* fluorite-type PrH₂ (111) deposited on rhombohedral KPrTe₂ (101̄1), coincidence cell 4: r2SCAN+rVV10 smallest cross-interface atomic separation 2.32 Å, interface dipole Δ -0.103 eV
* cubic V₃Sb (111) deposited on trigonal Hf₂N₂S (0001): r2SCAN+rVV10 smallest cross-interface atomic separation 1.83 Å, interface dipole Δ -0.566 eV
* cubic LaRu₂ (110) deposited on trigonal Si₃N₄ (101̄0): r2SCAN+rVV10 smallest cross-interface atomic separation 2.08 Å, interface dipole Δ -2.15 eV
* Fm-3m Co2MnGe(110) on C2/c ZrMo2O8(001): r2SCAN+rVV10 smallest cross-interface atomic separation 1.95 Å, interface dipole Δ -0.680 eV